formula; space group; theory; result
TiSeF₈; P-1, triclinic; r2SCAN+rVV10; ΔH_f -2.74 eV/atom
Sr₄FeCuZn₂Ge₄; P3m1, trigonal; r2SCAN; mean atomic volume 24.2 Å^3/atom